Computed values

We ran optB86b-vdW on RhOF (space group P63mc) and found that its theoretical density is 6.32 g/cm³.

When FeBa2SbO6 (space group No. 225) is calculated with r2SCAN+U, the theoretical density is 6.82 g/cm³.

When Al2Ni6B (space group No. 225) is calculated with r²SCAN, the theoretical density is 7.24 g/cm³, the decomposition energy (negative if stable) is 13 meV atom⁻¹, the cohesive energy is 5.04 eV/atom and the D(EF) is 0.53 per eV per atom.

We ran r2SCAN+rVV10 on zinc-blende MgSe (space group F-43m) and found that its theoretical density is 3.29 g/cm³ and its cohesive energy is 3.71 eV/atom. Experiment gives MgSe (cubic) a density of 4.2 g/cm³. Experiment gives MgSe (phase not stated) a cohesive energy of 662 kJ/mol (heats of formation).

When AlFeNi2 (space group No. 139) is calculated with r²SCAN, the theoretical density is 7.16 g/cm³, the decomposition energy (negative if stable) is 47 meV atom⁻¹, the cohesive energy is 4.74 eV/atom and the D(EF) is 1.02 per eV per atom.

When HgAgRbTe2 (space group No. 119) is calculated with r²SCAN, the theoretical density is 6.59 g/cm³, the decomposition energy (negative if stable) is 27 meV atom⁻¹ and the cohesive energy is 2.26 eV/atom.

When Be3PbO4 (space group No. 190) is calculated with GGA-PBE, the theoretical density is 5.83 g/cm³, the decomposition energy (negative if stable) is 97 meV atom⁻¹ and the cohesive energy is 5.56 eV/atom.

We ran r2SCAN+D4 on AsCl5 (space group No. 35) and found that its theoretical density is 2.31 g/cm³.